MoGeSi in P21/m by PET-OMat-S (machine-learned potential) (remark: without LO-TO splitting) → maximum zone-center phonon frequency (no LO-TO splitting) 407 1/cm
ordered CdTe₀.₂₅Se₀.₇₅ in Pm3̄m by DFT-PBEsol → theoretical VBM–CBM gap 0.00 eV
In1 Sb3 Se3 Te3 in Pm by PET-OMat-S+D3(BJ) (machine-learned potential) → ΔHf -0.24 eV/atom
In4Al2N4AsP in Cm by DFT-r2SCAN → average distance d_avg from P to the 4 nearest atoms 2.393 Å, average distance d_avg from As to the 4 nearest atoms 2.416 Å
alpha-GeSe in Pnma by SevenNet-0 (machine-learned potential) (remark: doubtful: it includes the strain energy of another functional's geometry) → ΔHf -0.25 eV/atom [experiment: formation enthalpy -50.3 kJ/mol (298.15 K)]
AlB2-type NbB₂ (101̄1), d_slab = 8.3 Å by DFT-PBEsol → surface formation energy 2.18 J/m^2
B1 C1 Ti2, (100)-cut slab, ca. 9 Å thick, in the ordered crystal's own setting, outermost Ti sites occupied by Mn by DFT-PBEsol → mean nearest-neighbour (NN) spacing 1.963 Å, geometric thickness (center to center of the outermost atoms) 6.859 Å, nearest-neighbor distance between a substituted site and the rest of the film 1.919 Å
As1 Li1 Se2 (110) in C2/m, d_slab = 16.2 Å by DFT-PBEsol (remark: doubtful: the cells may differ in a second way, such as a distortion that only some of them made, so their differences needn't come from the stated change) → surface formation energy 0.13 J/m^2
ordered Zr₁.₅Ti₀.₅N (010) in Amm2, d_slab = 3.8 Å by MACE-MPA-0 (machine-learned potential) → surface formation energy 1.96 J/m^2
Au4 Cr1 (110) in I4/m, d_slab = 4.6 Å by DFT-PBE → surface formation energy 0.94 J/m^2
Se8 Sn3 Zr1 in P3̄m1, two-dimensional crystal, 1L by optB88-vdW → electron affinity χ 6.18 eV
ferroelectric LiTaO₃ (112̄0) in R3c, d_slab = 10.3 Å by DFT-PBEsol → mean nearest-neighbour (NN) spacing 1.897 Å, extent of the slab's atomic coordinates along the surface normal 9.695 Å, shortest nearest-neighbor distance 1.795 Å
α-CuInSe₂ (110), d_slab = 8.3 Å by SevenNet-l3i5 (machine-learned potential) → surface formation energy 0.31 J/m^2
Ba3 Nb2 O12 Zr2 in R3̄m by DFT-PBE → theoretical VBM–CBM gap 2.16 eV
Nb1 Si4 Ti1 in F222 by PW91 → electronic density of states near the Fermi level (within about 0.4 eV) 0.277 states/eV per atom
Cd2 S3 Zn1 (100) in I4̄m2, d_slab = 4.1 Å by DFT-PBE → ionization potential (IP) 5.94 eV